Calculated properties

* reaction Si2Cl6* → 2 SiCl3* on Si-terminated C49-TiSi2(021) (axes a < c < b): optB88-vdW//rev-vdW-DF2 (remark: not checked against measurements) ΔE of reaction with adsorbates at infinite separation -1.15 eV
* reaction TiCp2* → Ti(cyclo[CCHCHCHCH])(Cp)* + H* on N/Ti-terminated TiN(100): rev-vdW-DF2 (remark: this method puts whole depositions too far uphill) ΔE of reaction with adsorbates at infinite separation 0.33 eV
* CH₂CH* → C₂H₂* + H* on Co/Si-terminated CoSi(100): r2SCAN+rVV10//rev-vdW-DF2 (remark: not checked against measurements; the slab's lower magnetic state isn't used) ΔE of reaction with adsorbates at infinite separation 0.84 eV
* reaction cyclo[CCHCHCHCH]* → cyclo[CCHCCHCH]* + H* on N-terminated ε-TaN(10-11): r2SCAN+rVV10//rev-vdW-DF2 (remark: not checked against measurements) ΔE of reaction with adsorbates at infinite separation 0.23 eV
* reaction Al(MeCp)I* → AlI* + (MeCp)* on Al/Sc-terminated Al3Sc(111): optB88-vdW//rev-vdW-DF2 (remark: this method puts whole depositions too far uphill; an adsorbate has partly split) ΔE of reaction with adsorbates at infinite separation -0.42 eV
* the reaction cyclo[CH(SiCl3)CHCHCHCH]* → (Cp)* + SiCl3* on Si-terminated NbSi2(10-12): r2SCAN+rVV10//rev-vdW-DF2 (remark: not checked against measurements) ΔE of reaction with adsorbates at infinite separation -0.10 eV
* the reaction MoO2Br2* + SiCl3* → MoO2Br* + SiBrCl3* on Si-terminated tetragonal MoSi2(112): r2SCAN+rVV10//rev-vdW-DF2 (remark: this method puts whole depositions too far uphill; the surface itself rearranges) ΔE of reaction with adsorbates at infinite separation 0.34 eV
* Si(100)-(2×1), with one F on each dimer atom, etch step (*Ge)(*Si)SiF2 + F2(g) → (*Si)SiF3 + *GeF (F2 breaking the Si-Ge back bond; once the site has reacted with 1 F2; Ge in place of one of the site's Si neighbours), 1.18 nm² cell: HSE06-D3(BJ)//r2SCAN+rVV10 (remark: not checked against measurements; a ligand bridges two atoms, which the equation doesn't show) reaction energy with the separated reactants as the zero of energy -6.63 eV
* elementary step TiBr₂* + * → TiBr* + Br* on Al₃Ti(110) with Al termination: r2SCAN+rVV10//rev-vdW-DF2 (remark: this method puts whole depositions too far uphill; the program warned about an electronic state) ΔE of reaction with adsorbates at infinite separation 0.54 eV
* bare Mo(110), reaction MoCl5 → MoCl4* + Cl* at a full inhibitor layer of N,N-dimethylaniline (bound by PhNMe2 → C8H10N* + ½ H2; 2.0 per nm²), 1.54 nm² cell: optB88-vdW//r2SCAN+rVV10 (remark: not checked against measurements) reaction energy to the adsorbed products, relative to the separated reactants -2.42 eV
* reaction cyclo[CH(Si)CHCHCHCH]* → (Cp)* + Si* on Si-terminated NiSi2(111): RPBE//rev-vdW-DF2 (remark: not checked against measurements) ΔE of reaction with adsorbates at infinite separation -0.32 eV
* the reaction CH3CH* → CH3* + CH* on Si-terminated TaSi2(10-12): rev-vdW-DF2 (remark: not checked against measurements) ΔE of reaction with adsorbates at infinite separation -0.46 eV
* hydroxylated wurtzite ZnO(0001) (5.6 bridging OH nm⁻²), reaction O-H* + MoO2Cl2 → O-MoO2Cl* + HCl (first ligand exchange), 1.08 nm² cell: HSE06-D3(BJ)//r2SCAN+rVV10 (remark: not checked against measurements; the polar slab has an unscreened field) ΔE_rxn from the separated reactants to the separated products -1.78 eV, overall reaction energy at the best site found, separated reactants to separated products -2.19 eV, energy of reaction from isolated reactants to adsorbed products, before any product desorbs -2.12 eV, desorption energy E_des (gaseous product) 0.35 eV
* Cu₂O(100) surface bearing 5.6 bridging OH groups per nm², representing the native oxide of copper, reaction butanal → butanal* (bound by its C and its O), 1.43 nm² cell: rev-vdW-DF2//r2SCAN+rVV10 (remark: not checked against measurements) reaction energy to the adsorbed products, relative to the separated reactants -0.73 eV
* reaction C2* → 2 C* on Mo/N-terminated β-Mo2N(001): optB88-vdW//rev-vdW-DF2 (remark: not checked against measurements) ΔE of reaction with adsorbates at infinite separation -1.42 eV
* amorphous Si3N4 with 4.3 NH2 and 4.3 NH per nm², carrying the product of Ru(dmbd)(CO)3 → Ru(dmbd)(CO)2* + CO, reaction Ru(dmbd)(CO)2* + H2 → Ru(dmbd)(CO)(H2)* + CO (with the co-reactant's H-H bond parted), 1.16 nm² cell: r2SCAN+rVV10 (remark: not checked against measurements; its edge-sharing tetrahedra may be unusually reactive; one patch of a glass that a learned potential made; the slab has a lower form) reaction energy to the adsorbed products, relative to the separated reactants 1.32 eV, ΔE_rxn (separated reactants → separated products) 1.37 eV, desorption energy E_des of the gas-phase product 0.05 eV
* surface reaction WO₂Cl₂* + SiI₃* ⟶ WO₂Cl* + SiClI₃* on the Si-terminated tetragonal WSi₂(112) slab: rev-vdW-DF2 (remark: this method puts whole depositions too far uphill; an adsorbate has partly split) ΔE of reaction with adsorbates at infinite separation 0.33 eV
* SiN(C(CH₃)(NCH₃))(CH₃)* → Me-amd* + Si* on Ru(101̄1), Me-amd: N,N'-dimethylacetamidinate: RPBE//rev-vdW-DF2 (remark: not checked against measurements) ΔE of reaction with adsorbates at infinite separation -0.37 eV
* amorphous SiOC (9 at.% C, no H, modeled as Si₄₂C₁₀O₆₄), reaction Si-C + HF → Si-F + H-C of one molecule with one Si-C bond, at one 1.97 Å bond picked for a low transition state, with the attacked Si bonded to 2 O and 2 C, and the leaving C to 4 Si at angles of 84°, 104° and 129° to the bond: r2SCAN on r2SCAN+rVV10 geometries (remark: the same calculation in r2SCAN+rVV10 missed its lab check on reaction energies; the glass is a bond-switching model) ΔEr with respect to the isolated gas molecule and the empty glass host (exothermic if < 0) -0.72 eV
* NH₃* → NH₂* + H* on Ir(211): RPBE//rev-vdW-DF2 (remark: not checked against measurements) ΔE of reaction with adsorbates at infinite separation -0.53 eV
* reaction ring-C6* → chain-C6* on Ni/Si-terminated NiSi(111), chain-C6: a chain of bare carbon atoms, ring-C6: a ring of bare carbon atoms: RPBE//rev-vdW-DF2 (remark: not checked against measurements; the surface itself rearranges) ΔE of reaction with adsorbates at infinite separation 1.12 eV
* OH-terminated amorphous Ta₂O₅ (4.7 OH nm⁻²), reaction Hf(MeCp)2Me2 → Hf(MeCp)2Me* + Me* (Hf(MeCp)2Me2 = dimethylbis(methylcyclopentadienyl)hafnium), 1.27 nm² cell: ωB97M-V//r2SCAN+rVV10 (remark: not checked against measurements; one patch of a glass that a learned potential made; the slab has a lower form) reaction energy to the adsorbed products, relative to the separated reactants -1.92 eV
* the reaction PH3* → PH2* + H* on Al-terminated RuAl(100): r2SCAN+rVV10//rev-vdW-DF2 (remark: not checked against measurements) ΔE of reaction with adsorbates at infinite separation -0.29 eV
* OH-terminated amorphous HfO₂ (6.7 OH nm⁻²), reaction O-H* + Hf(MeCp)2Me2 → O-Hf(MeCp)2Me* + CH4 (Hf(MeCp)2Me2 = dimethylbis(methylcyclopentadienyl)hafnium) at a full inhibitor layer of butanethiol (bound by BuSH + OH* → C4H9S* + H2O; 3.3 per nm²), 1.19 nm² cell: ωB97M-V//r2SCAN+rVV10 (remark: not checked against measurements; a surface atom is drawn up, over an unknown barrier; one patch of a glass that a learned potential made) reaction energy to the adsorbed products, relative to the separated reactants -0.55 eV, ΔE_rxn (separated reactants → separated products) -0.88 eV
* α-cristobalite SiO₂(101) terminated by 4.9 non-geminal single silanol groups per nm², reaction O-Zr(C5H5)(NMe2)2* + H → O-Zr(C5H5)(NMe2)* + HNMe2 (ligand's removal by a hydrogen atom; following O-H* + ZrCp(NMe2)3 → O-Zr(C5H5)(NMe2)2* + HNMe2; the grafted Zr is bonded to one O of the surface), 1.63 nm² cell: rev-vdW-DF2//r2SCAN+rVV10 (remark: not checked against measurements; other bonds change too) ΔE_rxn from the separated reactants to the separated products -0.79 eV, energy of reaction from isolated reactants to adsorbed products, before any product desorbs -1.89 eV, desorption energy E_des (gaseous product) 1.10 eV
* surface reaction SiH₃Br(a) → SiH₂Br(a) + H(a) on the Si termination of TiSi(210) (unit cell axes b < c < a): rev-vdW-DF2 (remark: not checked against measurements) ΔE of reaction with adsorbates at infinite separation 0.02 eV
* TiC (100) surface, no adsorbates, etch step Cl2(g) → 2 Cl (each on 1 Ti) (Cl2 breaking its Cl-Cl bond), 1.21 nm² cell: r2SCAN+rVV10 (remark: not checked against measurements) reaction energy with the separated reactants as the zero of energy -2.67 eV
* the reaction Al(N(CH3)2)3* + CoCl2* → Al(N(CH3)2)3Cl* + CoCl* on Al/Co-terminated CoAl(110): RPBE//rev-vdW-DF2 (remark: this method puts whole depositions too far uphill; the program warned about an electronic state) ΔE of reaction with adsorbates at infinite separation 0.12 eV
* elementary step SiH₃OC(CH₃)(CHC(CH₃)(O))(ads) → acac(ads) + SiH₃(ads) on the Ni(111) surface, acac: acetylacetonate: r2SCAN+rVV10//rev-vdW-DF2 (remark: not checked against measurements; a lower, chelated state may have been missed) ΔE of reaction with adsorbates at infinite separation -2.34 eV
* CH₂CH₂OH* → CH₂CHOH* + H* on Co(0001): rev-vdW-DF2 (remark: not checked against measurements) ΔE of reaction with adsorbates at infinite separation -0.39 eV
* CH(ads) → C(ads) + H(ads) over Si-terminated Mo₃Si (110): RPBE//rev-vdW-DF2 (remark: not checked against measurements) ΔE of reaction with adsorbates at infinite separation 1.14 eV
* otherwise clean Si(001)-2×1 with one C atom at the nearest like top-layer site not bonded to the site, reaction BH2* → BH* + H* (decomposition of an adsorbed fragment; the group's H moves to a surface Si atom that is three or more bonds from its site, and its B atom bonds to a surface Si atom that is bonded to its site) at the two atoms of one dimer (Si-BH2 and Si-H), 2.36 nm² cell: HSE06-D3(BJ)//r2SCAN+rVV10 (remark: not checked against measurements; the reference surface relaxed to a lower form; the surface rearranged as it relaxed) reaction energy, E(products) − E(reactants) 0.50 eV, reaction energy for forming the product at the most favorable site found -0.67 eV